- rhombohedral Y2Sc3In2N7 (yttrium scandium indium nitride) (R3m), ε_biax = -4.5% in the (0001) plane: r2SCAN (remark: without LO-TO splitting) highest phonon wavenumber at q = 0 (without LO–TO splitting) 680 cm-1
- monoclinic MoTlOCl4 (C2), under biaxial strain of +1.5% in the (100) plane, other dimensions fixed: r2SCAN net magnetic moment μ 0.14 Bohr magnetons per atom
- K4NiP2S8 (P-1): LDA theoretical Eg^dir 1.123 eV
- TiSTe (P-6m2), at 1.5 GPa: LDA theoretical band gap 0.00 eV